SrLa5Se8 [I-4] by r²SCAN+rVV10 → Wulff shape elongation 1, flatness of the Wulff construction 1.009, average surface energy γ_avg of the Wulff particle 0.81 J/m2, energy of formation of a 5 nm nanocrystal -2.186 eV per atom, sphericity Ψ of the equilibrium particle shape 0.97
orthorhombic MoMn₂B₄ [Immm, no. 71] by r2SCAN meta-GGA → Wulff shape elongation 1.08, flatness of the Wulff construction 1.037, fractional area of the dominant set of symmetry-equivalent faces on the Wulff polyhedron 65 %, average surface energy γ_avg of the Wulff particle 2.08 J/m2, energy of formation of a 5 nm nanocrystal -0.301 eV per atom, sphericity Ψ of the equilibrium particle shape 0.91
CaAl2O4 [P21/m] by r2SCAN meta-GGA → Wulff shape elongation 1.23, flatness of the Wulff construction 1.01, fractional area of the dominant set of symmetry-equivalent faces on the Wulff polyhedron 25 %, average surface energy γ_avg of the Wulff particle 1.259 J/m2, energy of formation of a 5 nm nanocrystal -3.215 eV per atom, sphericity Ψ of the equilibrium particle shape 0.87
orthorhombic Li₉Mg₃Zn₂ [Immm, no. 71] by r²SCAN+rVV10 (remark: with most of the surface rearranged) → Wulff shape elongation 1.04, flatness of the Wulff construction 1.01, fractional area of the dominant set of symmetry-equivalent faces on the Wulff polyhedron 26 %, average surface energy γ_avg of the Wulff particle 0.683 J/m2, energy of formation of a 5 nm nanocrystal 0.056 eV per atom, sphericity Ψ of the equilibrium particle shape 0.96
hexagonal CaIn₃ [P6₃/mmc, no. 194] by r²SCAN+rVV10 → Wulff shape elongation 1.09, flatness of the Wulff construction 1, average surface energy γ_avg of the Wulff particle 0.732 J/m2, energy of formation of a 5 nm nanocrystal -0.261 eV per atom, sphericity Ψ of the equilibrium particle shape 0.96
tetragonal Ba₄LaS₅ [I4/m, no. 87] by r²SCAN+rVV10 → Wulff shape elongation 1, flatness of the Wulff construction 1.067, fractional area of the dominant set of symmetry-equivalent faces on the Wulff polyhedron 62 %, average surface energy γ_avg of the Wulff particle 0.53 J/m2, energy of formation of a 5 nm nanocrystal -2.271 eV per atom, sphericity Ψ of the equilibrium particle shape 0.81
tetragonal ScTi₂PtN [I4/mcm, no. 140] by r2SCAN meta-GGA → Wulff shape elongation 1, flatness of the Wulff construction 1.008, fractional area of the dominant set of symmetry-equivalent faces on the Wulff polyhedron 28 %, average surface energy γ_avg of the Wulff particle 2.24 J/m2, energy of formation of a 5 nm nanocrystal -1.185 eV per atom, sphericity Ψ of the equilibrium particle shape 0.95
trigonal Sb₂S [P3̄m1, no. 164] by r²SCAN+D4 → Wulff shape elongation 1, flatness of the Wulff construction 2.23, fractional area of the dominant set of symmetry-equivalent faces on the Wulff polyhedron 46 %, average surface energy γ_avg of the Wulff particle 0.31 J/m2, energy of formation of a 5 nm nanocrystal -0.029 eV per atom, sphericity Ψ of the equilibrium particle shape 0.84
orthorhombic HfMoAl [Amm2, no. 38] by r2SCAN meta-GGA → Wulff shape elongation 1.03, flatness of the Wulff construction 1.03, average surface energy γ_avg of the Wulff particle 2.282 J/m2, energy of formation of a 5 nm nanocrystal -0.046 eV per atom, sphericity Ψ of the equilibrium particle shape 0.98
orthorhombic RbDyMgSe₃ [Cmcm, no. 63] by r²SCAN+rVV10 → Wulff shape elongation 1.06, flatness of the Wulff construction 1.55, fractional area of the dominant set of symmetry-equivalent faces on the Wulff polyhedron 38 %, average surface energy γ_avg of the Wulff particle 0.48 J/m2, energy of formation of a 5 nm nanocrystal -1.691 eV per atom, sphericity Ψ of the equilibrium particle shape 0.87
rhombohedral Sc₅N₄ [R3̄m, no. 166] by r2SCAN meta-GGA → Wulff shape elongation 1, flatness of the Wulff construction 1.05, average surface energy γ_avg of the Wulff particle 1.37 J/m2, energy of formation of a 5 nm nanocrystal -1.782 eV per atom
orthorhombic Lu₂ZrO₅ [Cmcm, no. 63] by r2SCAN meta-GGA → Wulff shape elongation 1.11, flatness of the Wulff construction 1.17, fractional area of the dominant set of symmetry-equivalent faces on the Wulff polyhedron 46 %, average surface energy γ_avg of the Wulff particle 1.08 J/m2, energy of formation of a 5 nm nanocrystal -3.654 eV per atom, sphericity Ψ of the equilibrium particle shape 0.87
orthorhombic Y₅Ga₂O₂ [Imma, no. 74] by r2SCAN meta-GGA → Wulff shape elongation 1, flatness of the Wulff construction 1.002, fractional area of the dominant set of symmetry-equivalent faces on the Wulff polyhedron 17 %, average surface energy γ_avg of the Wulff particle 1.06 J/m2, energy of formation of a 5 nm nanocrystal -1.503 eV per atom, sphericity Ψ of the equilibrium particle shape 0.97
hexagonal Sc₆ZnTe₂ [P6̄2m, no. 189] by r²SCAN+rVV10 → Wulff shape elongation 1.18, flatness of the Wulff construction 1, fractional area of the dominant set of symmetry-equivalent faces on the Wulff polyhedron 42 %, average surface energy γ_avg of the Wulff particle 1.22 J/m2, energy of formation of a 5 nm nanocrystal -0.510 eV per atom, sphericity Ψ of the equilibrium particle shape 0.95
hexagonal Sc₆FeTe₂ [P6̄2m, no. 189] by r2SCAN meta-GGA → Wulff shape elongation 1.46, flatness of the Wulff construction 1, fractional area of the dominant set of symmetry-equivalent faces on the Wulff polyhedron 62 %, average surface energy γ_avg of the Wulff particle 0.927 J/m2, energy of formation of a 5 nm nanocrystal -0.485 eV per atom, sphericity Ψ of the equilibrium particle shape 0.91
rhombohedral NaLuS₂ [R3̄m, no. 166] by r2SCAN meta-GGA → Wulff shape elongation 1, flatness of the Wulff construction 1.11, fractional area of the dominant set of symmetry-equivalent faces on the Wulff polyhedron 84.5 %, average surface energy γ_avg of the Wulff particle 0.54 J/m2, sphericity Ψ of the equilibrium particle shape 0.84
orthorhombic Sc₃TcGa₂ [Cmmm, no. 65] by r2SCAN meta-GGA → Wulff shape elongation 1.03, flatness of the Wulff construction 1.23, fractional area of the dominant set of symmetry-equivalent faces on the Wulff polyhedron 25 %, average surface energy γ_avg of the Wulff particle 1.54 J/m2, energy of formation of a 5 nm nanocrystal -0.368 eV per atom, sphericity Ψ of the equilibrium particle shape 0.94
rhombohedral Sc₂TeS [R3m, no. 160] by r2SCAN meta-GGA → Wulff shape elongation 1, flatness of the Wulff construction 1.04, average surface energy γ_avg of the Wulff particle 0.753 J/m2, energy of formation of a 5 nm nanocrystal -1.585 eV per atom, sphericity Ψ of the equilibrium particle shape 0.90
orthorhombic TaCoSi [Pnma, no. 62] by r2SCAN meta-GGA → Wulff shape elongation 1, flatness of the Wulff construction 1.01, fractional area of the dominant set of symmetry-equivalent faces on the Wulff polyhedron 37 %, average surface energy γ_avg of the Wulff particle 2.885 J/m2, energy of formation of a 5 nm nanocrystal -0.381 eV per atom, sphericity Ψ of the equilibrium particle shape 0.95
ZnGaSnSb3 [Cm] by r²SCAN+rVV10 → Wulff shape elongation 1.06
cubic AgAlCr₄Se₈ [F4̄3m, no. 216] by r2SCAN meta-GGA → Wulff shape elongation 1, flatness of the Wulff construction 1, fractional area of the dominant set of symmetry-equivalent faces on the Wulff polyhedron 62 %, average surface energy γ_avg of the Wulff particle 0.59 J/m2, energy of formation of a 5 nm nanocrystal -0.721 eV per atom, sphericity Ψ of the equilibrium particle shape 0.94
orthorhombic GdGa [Cmcm, no. 63] by r2SCAN meta-GGA → Wulff shape elongation 1.04, flatness of the Wulff construction 1.25, fractional area of the dominant set of symmetry-equivalent faces on the Wulff polyhedron 47 %, average surface energy γ_avg of the Wulff particle 1.039 J/m2, energy of formation of a 5 nm nanocrystal -0.493 eV per atom, sphericity Ψ of the equilibrium particle shape 0.90
hexagonal InTaSe₂ [P6̄m2, no. 187] by r²SCAN+rVV10 (remark: with most of the surface rearranged) → Wulff shape elongation 1, flatness of the Wulff construction 1.905, average surface energy γ_avg of the Wulff particle 0.61 J/m2, energy of formation of a 5 nm nanocrystal -0.623 eV per atom
hexagonal HfCo₃B₂ [P6/mmm, no. 191] by r²SCAN+rVV10 → Wulff shape elongation 1.04, flatness of the Wulff construction 1, fractional area of the dominant set of symmetry-equivalent faces on the Wulff polyhedron 24 %, average surface energy γ_avg of the Wulff particle 3.37 J/m2, energy of formation of a 5 nm nanocrystal -0.247 eV per atom, sphericity Ψ of the equilibrium particle shape 0.98